First-principles data

According to an index that was given by hand, tetragonal GaSnBi in I4mm (gap: HSE06) (remark: with an index that was given by hand) has a mask's difference in best focus between two pitches of 13.5 nm, a thickness for an optical density of 3 at 193 nm of 59 nm, a contrast of the mask's dense lines of 92.9 %, a film's refractive index n at 193 nm of 1.00 and a film's extinction coefficient k at 193 nm of 1.93.
At the Meep, on r2SCAN level, orthorhombic Ba3Ir in Pnma (gap: HSE06) shows a mask's difference in best focus between two pitches of 17.1 nm and a contrast of the mask's dense lines of 95.9 %.
At the Meep, on PBEsol level, hexagonal HfRuGa in P-62m (gap: HSE06) shows a mask's difference in best focus between two pitches of 7.0 nm and a contrast of the mask's dense lines of 95.0 %.
According to Meep, on r2SCAN, Bi5Cu4S10 in C2/m (gap: HSE06) has a mask's difference in best focus between two pitches of 7.7 nm and a contrast of the mask's dense lines of 94.6 %.
According to Meep, on r2SCAN, MnCo5Al4 in P4/mmm (gap: HSE06) has a mask's difference in best focus between two pitches of 5.6 nm and a contrast of the mask's dense lines of 97.0 %.
According to an index that was given by hand, cubic W3Fe3N in Fd-3m (gap: HSE06) (remark: with an index that was given by hand) has a mask's difference in best focus between two pitches of 6.8 nm, a thickness for an optical density of 3 at 193 nm of 56 nm, a contrast of the mask's dense lines of 95.5 %, a film's refractive index n at 193 nm of 1.72 and a film's extinction coefficient k at 193 nm of 1.92.
At the Meep, on r2SCAN level, CrV2S4 in C2/m (gap: HSE06) shows a mask's difference in best focus between two pitches of 6.5 nm and a contrast of the mask's dense lines of 96.3 %.
At the Meep, on r2SCAN level, Hf2AlC MAX phase in P6_3/mmc (gap: HSE06) shows a mask's difference in best focus between two pitches of 6.6 nm and a contrast of the mask's dense lines of 95.6 %.
According to Meep, on r2SCAN, B35 iron germanide (gap: HSE06) has a mask's difference in best focus between two pitches of 8.6 nm and a contrast of the mask's dense lines of 93.1 %.
According to Meep, on r2SCAN, Fe8Co2Ga in C2/m (gap: HSE06) has a mask's difference in best focus between two pitches of 9.5 nm and a contrast of the mask's dense lines of 95.8 %.
According to Meep, on r2SCAN, rhombohedral MnCo3Si4 in R3 (gap: HSE06) has a mask's difference in best focus between two pitches of 5.5 nm and a contrast of the mask's dense lines of 97.3 %.
At the Meep, on r2SCAN level, trigonal Hf6ON2 in P-31m (gap: HSE06) shows a mask's difference in best focus between two pitches of 6.0 nm and a contrast of the mask's dense lines of 98.2 %.
At the Meep, on r2SCAN+rVV10 level, monoclinic Ba6Rh2Ag in C2/m (gap: HSE06) shows a mask's difference in best focus between two pitches of 10.7 nm and a contrast of the mask's dense lines of 96.5 %.
According to Meep, on r2SCAN+rVV10, orthorhombic Th3C2O in Immm (gap: HSE06) has a mask's difference in best focus between two pitches of 7.2 nm and a contrast of the mask's dense lines of 99.7 %.
According to an index that was given by hand, BiPtSe in P213 (gap: HSE06) (remark: with an index that was given by hand) has a mask's difference in best focus between two pitches of 12.4 nm, a thickness for an optical density of 3 at 193 nm of 55 nm, a contrast of the mask's dense lines of 92.7 %, a film's refractive index n at 193 nm of 1.10 and a film's extinction coefficient k at 193 nm of 2.05.
According to Meep, on r2SCAN, monoclinic Mg3ZnGa3 in C2/m (gap: HSE06) has a mask's difference in best focus between two pitches of 19.7 nm and a contrast of the mask's dense lines of 94.0 %.